DFT results

According to transition-state theory on ωB97M-V//r2SCAN+rVV10, the etch step (*Si)3SiF + CF2(g) → (*Si)2SiF-CF2-*Si (CF2 inserting into the Si-Si back bond) on (111) surface of silicon with one F atop every top-layer Si atom (A = 1.15 nm² per surface cell) (remark: r2SCAN+rVV10 missed its lab check on barriers) has a log10 of the rate of passing over the activation barrier in s⁻¹ per available site, gas reactant at 1 Torr, 25 °C of -4.7, a log10 of the rate of passing over the activation barrier in s⁻¹ per available site, gas reactant at 1 Torr, 250 °C of -2.2, a log10 of the rate of passing over the activation barrier in s⁻¹ per available site, gas reactant at 1 Torr, 600 °C of -0.8, a lg(k/s⁻¹) at 25 °C, reactant already adsorbed of 3.7 and a lg(k/s⁻¹) at 250 °C, reactant already adsorbed of 7.1.
At the transition-state theory on ωB97M-V//r2SCAN+rVV10 with a CCSD(T) cluster correction level, the ligand transfer F* + Hacac → acac* + HF, which hands acac to a top Si atom (originally bonded to 3 O and 1 F) on amorphous SiO<sub>2</sub> with 4.1 F/nm² (A = 1.45 nm² per surface cell) (remark: r2SCAN+rVV10 missed its lab check on barriers; a higher saddle may lie on the way; one patch of a glass that a learned potential made) shows a log10 of the rate of passing over the activation barrier in s⁻¹ per available site, gas reactant at 1 Torr, 150 °C of -7.0, a log10 of the rate of passing over the activation barrier in s⁻¹ per available site, gas reactant at 1 Torr, 250 °C of -5.8, a log10 of the rate of passing over the activation barrier in s⁻¹ per available site, gas reactant at 1 Torr, 350 °C of -4.9, a lg(k/s⁻¹) at 150 °C, reactant already adsorbed of -2.4, a lg(k/s⁻¹) at 250 °C, reactant already adsorbed of 0.3 and a lg(k/s⁻¹) at 350 °C, reactant already adsorbed of 2.1.